r²SCAN+U gives Sr2FeAlO5 (Cmc2_1, No. 36) a Fe 3d electron count per atom (filled states) of 5.7, an occupied Fe 3d band center relative to the valence band maximum of -5.39 eV, an Al 3p electron count per atom (filled states) of 0.7, an occupied Al 3p band center relative to the valence band maximum of -3.62 eV, an O 2p electron count per atom (filled states) of 5.2 and an occupied O 2p band center relative to the valence band maximum of -2.16 eV.
r2SCAN meta-GGA gives La2RhGe3 (Fmmm) a partial DOS of La 5d states at EF per eV and La atom of 0.36, a partial DOS of La 4f states at EF per eV and La atom of 0.036, a partial DOS of Rh 4d states at EF per eV and Rh atom of 0.20, a partial DOS of Ge 4s states at EF per eV and Ge atom of 0.005 and a partial DOS of Ge 4p states at EF per eV and Ge atom of 0.16.
r2SCAN meta-GGA gives Y2NiAs (Amm2, No. 38) a ħω_p (intraband, unscreened) of 2.94 eV, a lowest of the three principal unscreened plasma energies of 2.16 eV, a lowest plasmon frequency of 14.55 eV, a fraction of incident sunlight absorbed by an opaque specimen of 53 %, a T_vis of a 10 nm film of 30 % and a hyperbolic window width of 0.00 eV.
r²SCAN+rVV10 predicts that K3Br2Cl (P-3m1, No. 164) has a mean Bader effective charge QB of K of 0.84 e, a mean Bader effective charge QB of Br of -0.83 e and a mean Bader effective charge QB of Cl of -0.86 e.
r2SCAN meta-GGA gives K2Hg2TeO6 (C2/m) a minimum tellurium–oxygen bond distance d_min of 1.95 Å, a minimum mercury–oxygen bond distance d_min of 2.33 Å and a minimum potassium–oxygen bond distance d_min of 2.72 Å.
r²SCAN+rVV10 predicts that CaMgTe2 (Pmmn, No. 59) has an energy above the hull (EAH) of 38 meV/atom, an E_coh of 3.70 eV/atom, a ρ of 4.57 g cm⁻³ and a formation energy per atom including spin-orbit coupling of -1.430 eV/atom.
r²SCAN shifted to the HSE06 gap predicts that PtF4 (platinum tetrafluoride) (Fdd2, No. 43) has a refractive index at 589 nm for light polarized along a of 2.01, a real part of the refractive index for E ∥ b at 589 nm of 2.00 and a refractive index along the c axis at 589 nm of 1.89.
r2SCAN meta-GGA gives Cs2AmO2F4 (C2/m, No. 12) a V/N of 20.1 Å3/atom.
r²SCAN+rVV10 gives InTi3Te6 (P21/m) a theoretical band gap with SOC of 0.00 eV.
r2SCAN meta-GGA gives GdTa4O12 (Pm, No. 6) a magnetic moment per atom of 0.47 μB per atom.
r2SCAN meta-GGA gives La7PdPt4 (Cm) a shear modulus of 14.1 GPa, a Young's modulus (Y) of 39.1 GPa, a Poisson's ratio of 0.38, a ρ of 8.66 g cm⁻³, a K of 56.0 GPa and an elastic anisotropy (universal index) of 2.0.
r2SCAN meta-GGA predicts that Sc2TaFe (P4mm) has a partial DOS of Sc 3d states at EF per eV and Sc atom of 1.00, a partial DOS of Ta 5d states at EF per eV and Ta atom of 0.87 and a partial DOS of Fe 3d states at EF per eV and Fe atom of 0.61.
r²SCAN shifted to the HSE06 gap predicts that Ba4IrO6 (R-3c) has a refractive index perpendicular to the c axis at 589 nm of 1.92 and a refractive index along the c axis at 589 nm of 2.06.
r²SCAN+rVV10 gives Eu2I3Br (P3m1) a shear modulus of 7.1 GPa, a Young's modulus (Y) of 18.2 GPa, a Poisson's ratio of 0.28, a ρ of 5.13 g cm⁻³, a K of 13.5 GPa and an elastic anisotropy (universal index) of 0.33.
r²SCAN+rVV10 predicts that Y6WBi2 (P-62m, No. 189) has an Y 4d electron count per atom (filled states) of 2.0, an yttrium 4d band centre (filled states only, Fermi level at zero) of -1.56 eV, a W 5d electron count per atom (filled states) of 5.1, a tungsten 5d band centre (filled states only, Fermi level at zero) of -1.25 eV, a Bi 6s electron count per atom (filled states) of 1.6 and a bismuth 6s band centre (filled states only, Fermi level at zero) of -11.31 eV.
r2SCAN meta-GGA predicts that Mn13Ga9 (C2/m, No. 12) has an enthalpy of formation of -0.18 eV/atom.